DFT results

We ran r²SCAN+rVV10 on an isolated slab with 8 metal-atom layers built from bulk P21/c ZrO$_{2}$ in the (011) orientation (1 × 3 O removed and 1 × 2 N added per 38 Å² of each surface) (remark: not checked against measurements) and found that its Δ(E$_{vac}$ − E$_{VBM}$) relative to the bare film (bulk VBM, mean of the two faces) is -0.97 eV.

We ran r²SCAN+rVV10 on a slab model of the tetragonal Hf$_{0.5}$Zr$_{0.5}$O$_{2}$ (101) surface (P42/nmc, free-standing, 5 cation layers) (cations ordered in alternating Hf and Zr planes, 1 NH$_{3}$ added to each face of the 45 Å² surface cell, Miller indices for a 3.6 × 3.6 × 5.2 Å cell) (remark: not checked against measurements; the bare film is only metastable; it may have no barrier to the lower form; sensitive to the arrangement of H; only metastable) and found that its Δ(E$_{vac}$ − E$_{VBM}$) relative to the bare film (bulk VBM, mean of the two faces) is -1.44 eV.